First-principles data

monoclinic HfO2 (P21/c), F_O–V_O complex, on O bonded to 4 Hf at 2.20 Å on average and O bonded to 3 Hf at 2.08 Å on average, magnetization 1 μB per cell at charge 0 and 0 μB per cell at charge -1 by r2SCAN + one-dimensional multiphonon theory with HSE06 coupling (remark: near or past the s-wave limit, so it only shows fast capture; such values missed their lab check badly, and real capture can be far faster) -> direct multiphonon capture cross-section at 300 K (electron capture at charge 0) 3.9e-16 cm²
4H-SiC (P63mc), Cl_C defect, C_h site, net magnetic moment 0 μB when the charge is +1 and 1 μB when it is 0 by r2SCAN + one-dimensional multiphonon theory with HSE06 coupling (remark: the spin is unsure; a lower electronic state was found; the carrier changes its orbital on the way; from an extrapolated curve; near or past the s-wave limit, so it only shows fast capture; such values missed their lab check badly, and real capture can be far faster) -> direct multiphonon capture cross-section at 300 K (electron capture at charge +1) 2.6e-13 cm²
GaN, K_Ga defect, μ_tot(q = -1) = 1 μB, μ_tot(q = -2) = 0 μB by r2SCAN + one-dimensional multiphonon theory with HSE06 coupling (remark: such values missed their lab check badly, and real capture can be far faster) -> direct multiphonon capture cross-section at 300 K (electron capture at charge -1) 1.4e-19 cm²
Si, Mg_i defect, μ_tot(q = +2) = 0 μB, μ_tot(q = +1) = 1 μB by DD-r2SCAN + one-dimensional multiphonon theory with HSE06 coupling (remark: depends on the cell's size; from an extrapolated curve; other routes probably dominate; such values missed their lab check badly, and real capture can be far faster) -> direct multiphonon capture cross-section at 300 K (electron capture at charge +2) 1.2e-22 cm²